RPBE//rev-vdW-DF2 gives the reaction CO* → C* + O* on Al-terminated D023-ZrAl3(110) (remark: not checked against measurements) a reaction energy (each species adsorbed separately) of -1.10 eV.
HSE06-D3(BJ)//r²SCAN+rVV10 predicts that the etch step (*NH)2(*O)Si(OH) + HF(g) + H2O(g) → (*NH)2SiF(OH) + *OH + H2O(g) (HF breaking the Si-O back bond, with H2O as the proton's relay) on a-Si2N2O slab carrying 1.7 NH2, 3.4 OH and 3.4 NH per nm² of surface (reacting Si: initial d(Si-O) = 1.62, 1.66 Å, d(Si-N) = 1.70, 1.73 Å, 1.66 Å bond broken, 1.18 nm² supercell) (remark: not checked against measurements; its edge-sharing tetrahedra may be unusually reactive; one patch of a glass that a learned potential made; one site of one small amorphous model; the surface is metastable, as it has a lower form) has a reaction energy (from the separated reactants to the separated products) of -0.73 eV, a reaction energy (from the separated reactants to the adsorbed products, before desorption) of -1.28 eV and a desorption energy of the gaseous product of 0.55 eV.
r²SCAN+rVV10//rev-vdW-DF2 gives the reaction IrCp(CO)2* + O* → Ir(cyclo[CCHCHCHCH])(CO)2* + OH* on Ir(100) (remark: this method puts whole depositions too far uphill; an adsorbate's ring lies on the surface, and has nearly left its metal) a reaction energy (each species adsorbed separately) of -0.73 eV.
r²SCAN+rVV10//rev-vdW-DF2 gives the reaction MoO(acac)2(OH)* → MoO(acac)2* + OH* on Mo(111) (acac: acetylacetonate) (remark: this method puts whole depositions too far uphill; close to its periodic image, so may depend on the cell's size) a reaction energy (each species adsorbed separately) of 0.13 eV.